formula	space group	system	functional	remark	result
Cs2MoOCl5	I4mm, tetragonal	-	HSE06	-	net magnetic moment 0.11 μB per atom
PtHgF6	R-3, rhombohedral	-	GW (G₀W₀@r2SCAN)	-	theoretical band gap 4.38 eV
B2PAs	I-42d	-4.5% uniaxial strain along [110], other dimensions held	r²SCAN	doubtful	static dielectric constant 9.2
RuPdZnGa	F-43m	-	LDA	-	density of states within about 0.2 eV of the Fermi level 0.347 states/eV per atom; mean Fermi velocity 6.132 10⁵ m/s
Sr6Al4As5P3	P1, triclinic	-	PBEsol	-	formation energy -0.99 eV per atom
MnFe7	Fm-3m, cubic	-	TPSS	-	net magnetic moment 2.73 μB per atom
Ta2WMoC4	Pmm2, orthorhombic	cell parameters taken from Ta2WMoN4	HSE06	-	theoretical band gap 0.00 eV
Ti2GeAsTe2	P-4m2, tetragonal	-	r2SCAN+D3(BJ)	-	formation energy -0.70 eV per atom